Simulation summary

We ran r2SCAN+rVV10 on TlAc3O3 (C2/m) and found that its calculated band-gap energy is 0.00 eV.

When Ni7GeSb2 (I4/mmm) is calculated with r2SCAN meta-GGA, the width of the photon-energy range with hyperbolic dispersion is 0.00 eV and the interband ε2 averaged over 800–2500 nm is 62.

When CaAu5Al (I-4m2) is calculated with r2SCAN meta-GGA, the free-carrier plasma frequency is 4.79 eV, the rms band velocity at the Fermi level is 6.88 ×10⁵ m/s, the λ × ρ0 is 16.8 ×10⁻¹⁶ Ω m², the smallest principal plasma frequency is 4.66 eV, the highest plasma frequency ωp in any direction is 4.86 eV and the resistivity–mean free path product along the best axis is 16.1 ×10⁻¹⁶ Ω m².

We ran r2SCAN meta-GGA on Hf2MnFe (P4/mmm) and found that its net spin moment is 0.82 μB per atom.

We ran r2SCAN+U on Cd2NiF6 (P4_2/mnm) and found that its heat of formation is -2.40 eV per atom.

We ran r2SCAN meta-GGA on Pt3Si4 (C2/m) and found that its NN Pt–Si separation is 2.39 angstrom.

We ran r2SCAN+rVV10 on C10H8N4O2 (P-1) and found that its carbon 2p occupation number per atom is 2.7, its C 2p-band center vs. VBM (occupied states) is -5.17 eV, its hydrogen 1s occupation number per atom is 0.7, its H 1s-band center vs. VBM (occupied states) is -6.13 eV, its oxygen 2p occupation number per atom is 4.4 and its O 2p-band center vs. VBM (occupied states) is -3.34 eV.

We ran r2SCAN meta-GGA on Nb5Ga2Al (I4/mcm) and found that its Re εr at 633 nm wavelength is 5.5 and its optical dielectric constant (imaginary part, 633 nm) is 21.

We ran r2SCAN+rVV10 on C14H13N2O6V (P-1) and found that its E_hull is 282 meV atom⁻¹, its atomization energy per atom is 5.10 eV per atom and its mass per unit volume is 1.74 g cm⁻³.

We ran r2SCAN meta-GGA on Fe7Ga (I4/mmm) and found that its absorptive part of the interband relative permittivity at 3 eV is 16 and its absorptive part of the interband relative permittivity at 5 eV is 5.8.

When Li7Ba2 (R-3m) is calculated with r2SCAN meta-GGA, the free-carrier plasma frequency is 2.33 eV, the rms band velocity at the Fermi level is 3.25 ×10⁵ m/s, the λ × ρ0 is 32.2 ×10⁻¹⁶ Ω m², the smallest principal plasma frequency is 2.20 eV, the highest plasma frequency ωp in any direction is 2.57 eV and the resistivity–mean free path product along the best axis is 26.3 ×10⁻¹⁶ Ω m².

When Sc2Ir4GaAl (P4/mmm) is calculated with r2SCAN meta-GGA, the g(EF) is 0.071 per eV per atom.

When CsRb2UCl6 (P2_1/c) is calculated with r2SCAN+U shifted to the HSE06 gap, the static refractive index n(0) is 1.62, the electronic dielectric constant is 2.64, the RI at 589 nm is 1.66, the static electronic birefringence is 0.010, the birefringence at 589 nm is 0.012 and the V-number is 20.

When TiNb14Cr (Cmmm) is calculated with r2SCAN meta-GGA, the g(EF) is 1.18 per eV per atom.

When orthorhombic Nd2NiO4 (Cmce) is calculated with r2SCAN+U, the elastic constant C11 is 233 GPa, the elastic constant C12 is 101 GPa, the elastic constant C13 is 109 GPa, the elastic constant C22 is 295 GPa, the elastic constant C23 is 120 GPa and the elastic constant C33 is 208 GPa.

When SrMnHfN3 (P2_1/m) is calculated with r2SCAN meta-GGA, the cell volume per atom is 15.2 Å^3/atom.